bare, unpassivated amorphous Al2O3, surface Al atom (bonded to 4 O, and to Cl of the adsorbate; 1.0 Å below the adsorbate-free surface's top heavy atom) beside reacted SiCl4 (split into Cl2Si (on O) and 2 × Cl (on Al)), adsorbate coverage of 0.90 per nm² / r2SCAN+rVV10 (remark: one small patch, and a learned potential made the glass; other products may be lower) / Al-O bond length (min) 1.80 Å / longest Al-O bond distance 1.90 Å / r(Al_surf–Cl_ads) 2.20 Å